| compound | space group | system | functional | remark | result |
|---|---|---|---|---|---|
| amorphous oxide with a metal composition of In:Ga:Zn = 5:1:6 | - | Zn atom (bonded to 5 O; 2.63 Å from the defect) at interstitial H (charge +1; as a hydroxyl; nearest metals Zn at 2.6 Å, Zn at 2.6 Å, In at 2.6 Å, Zn at 2.8 Å and Zn at 2.8 Å) | LAK on r2SCAN geometries | such values missed their lab check; a learned potential made the glass; includes a lasting rearrangement of the glass | zinc-67 quadrupolar coupling C_Q 20.0 MHz |
| β-Si3N4(0001) slab with 6.0 NH2 and 6.0 NH surface sites per nm² | - | reaction N-SiH2I* + NH2 → N-SiH2(NH2)* + I (ligand's substitution by a radical; following N-H* + SiH2I2 → N-SiH2I* + HI; the grafted Si is bonded to one NH of the surface), 1.50 nm² cell | HSE06-D3(BJ)//r2SCAN+rVV10 | not checked against measurements | reactant adsorption energy (negative if bound) -0.12 eV; final-state energy with the by-product desorbed, referenced to the isolated reactants -0.85 eV |
| single Ru adatom on Cu(100) with both in-plane lattice constants reduced by 1.5% | - | - | transition-state theory on r2SCAN+rVV10 | not checked against measurements | adatom hop rate per path along the easy diffusion direction at 25 °C 6.5 s⁻¹; adatom hop rate per path along the easy diffusion direction at 100 °C 1500 s⁻¹; adatom hop rate per path along the easy diffusion direction at 250 °C 750000 s⁻¹; adatom hop rate per path along the easy diffusion direction at 400 °C 2.3e+07 s⁻¹ |
| diamond-cubic Ge | Fd-3m | interstitial Mn, net spin 5 μB at charge +2 and 4 μB at charge +1 | HISS | such values missed their lab check | FWHM at 0 K of the luminescence from electron capture by a centre of charge +2 0.08 eV; emission bandwidth at 0 K for hole capture by a center of charge +1 0.09 eV |
| detachment of PF3 from surface-bound Ir(PF3), with both PF3 and Ir staying adsorbed, on Ir(111) | - | - | r2SCAN+rVV10//rev-vdW-DF2 | the same calculation in rev-vdW-DF2 missed its lab check | transition-state energy relative to the adsorbed reactant 0.53 eV |
| amorphous In-Ga oxide (In:Ga = 1:1) | - | O atom (neighbours Ga at 1.92 Å (which has 4 O), In at 2.12 Å (5 O), In at 2.15 Å (5 O); 2.53 Å from the defect) at an O vacancy (charge 0; the missing O was bonded to 3 Ga; nearest metals Ga at 1.5 Å, Ga at 1.7 Å, Ga at 2.5 Å, In at 3.0 Å and Ga at 3.3 Å), 1 eV broadening, energy scale calibrated to ZnO's measured peak | r2SCAN with half a core hole | not checked against measurements; a learned potential made the glass | absolute height of the 1st of 4 peaks in the oxygen K-edge absorption spectrum 1.24 Mb; O K-edge XAS peak cross-section (peak 2 of 4) 0.66 Mb; σ_abs at the 3rd of 4 O K-edge peaks 0.81 Mb; photoabsorption cross-section σ at O K-edge peak 4 of 4 0.71 Mb |
| Al3Ni | Pnma, orthorhombic | C interstitial defect | DFT-r2SCAN | - | point-defect relaxation volume from a 192-site supercell calculation 5.5 Å³; shortest defect–Al distance 1.99 Å; net atomic charge of the C defect atom from Bader analysis -2.88 e |
| opening of the adsorbed cyclo[CCHCHCHCH] ring into CHCHCHCCH* on Al-terminated RuAl(100) | - | - | RPBE//rev-vdW-DF2 | not checked against measurements | reaction energy with each species adsorbed separately 0.94 eV |
| single gas-phase pair of neutral La and Au atoms | - | lowest electronic state found, spin-unrestricted | scalar-relativistic r2SCAN | - | expectation value of the total spin-squared operator S² at r = 1.5 Å 2.02; expectation value of the total spin-squared operator S² at r = 1.6 Å 2.02; expectation value of the total spin-squared operator S² at r = 1.8 Å 2.01; expectation value of the total spin-squared operator S² at r = 2 Å 2.01; expectation value of the total spin-squared operator S² at r = 2.2 Å 2.00; expectation value of the total spin-squared operator S² at r = 2.4 Å 2.00 |
| aqueous cleavage of the Si-O bond of Si(CH3)2-O in the ring Si(CH3)2O(SiH2O)2 (a cluster model of a low-k organosilicate) by OH⁻ | - | 3 further explicit waters, etchant at 1 mol/L, associative path | LC-ωPBE-D3(BJ)/SMD//B3LYP-D4 | this method missed its lab check | activation free energy at 25 °C (largest rise from the reactants or any earlier minimum) 66.0 kJ mol⁻¹; per-bond log10 TST rate (rate in s⁻¹) for 1 M etchant at T = 25 °C 1.2 |
| amorphous HfO2 surface with an OH density of 6.7 nm⁻² | - | reaction O-H* + Hf(MeCp)2Me2 → O-Hf(MeCp)2Me* + CH4 (Hf(MeCp)2Me2 = dimethylbis(methylcyclopentadienyl)hafnium) at a full inhibitor layer of acetic acid (bound by AcOH + OH* → C2H3O2* + H2O; 6.7 per nm²), less one molecule per cell,, 1.19 nm² cell, gas at 10 Pa | transition-state theory on optB88-vdW//r2SCAN+rVV10 | not checked against measurements; a surface atom is drawn up, over an unknown barrier; an unconfirmed saddle; one patch of a glass that a learned potential made; with estimated vibrations | log10 of net reaction events per site per second at 150 °C, disregarding competing reactions -6.6; log10 of net reaction events per site per second at 250 °C, disregarding competing reactions -5.8; log10 of net reaction events per site per second at 350 °C, disregarding competing reactions -5.2 |
| product complex for the gas-phase ligand-exchange reaction RhCl3 + Al(C2H5)3 → Rh(C2H5)Cl2 + Al(C2H5)2Cl | - | singlet | r2SCAN-D4//ωB97X-D3(BJ) | not checked against measurements; a ground state's spin is unsure | 298 K enthalpy referenced to the isolated reactants -418.6 kJ mol⁻¹ |
| S at the coincidence interface of Cu(111) with Ru(0001) | - | substituting for Cu 3.2 Å from the interface plane, one solute atom per 0.72 nm², matched at 13:12 surface cells, rotated by 16.1°, Ru strained by -2.7% and -2.7% | DFT-r2SCAN | not checked against measurements; an idealized interface, with no sites tried inside the Ru | E_seg vs. substitutional solute in bulk Cu (E_seg < 0: segregation favored) -0.07 eV |
| clean α-Al2O3(0001) | - | Al atom (bonded to 3 Cl, and to 3 O of the surface) of intact adsorbed AlCl3, coverage 0.73 per nm² | HSE06 ΔSCF on r2SCAN+rVV10 geometries | its lab check passed, but had no case like this; its calibration, in a metal, may not carry over | binding energy E_b of the aluminum 2p3/2 level with respect to the vacuum level of the surface without adsorbates (calibrated to one measured line) 80.63 eV |
| intermediate in the aqueous oxidation of the Si-H bond of SiH(GeH3)F-H (a cluster model of SiGe) by H2O2 | - | 3 further explicit waters, etchant at 1 mol/L, multistep oxidation; at this point: adduct | ωB97M-V/SMD//B3LYP-D4 | - | Si-H Wiberg bond order (bond to the leaving group) 0.90; partial charge on the central Si from IAO population analysis 0.96 e; intrinsic atomic orbital (IAO) charge of the departing hydrogen -0.19 e; Wiberg bond order of the new Si–O bond 0.41 |
| monolayer h-BN | - | reaction Hf(NMe2)4 → Hf(NMe2)3* + NMe2* (dissociative adsorption), 1.35 nm² cell | r2SCAN+rVV10 | not checked against measurements | reactant adsorption energy (negative if bound) -0.66 eV; reaction energy (from the separated reactants to the product, at the best site found) 0.91 eV |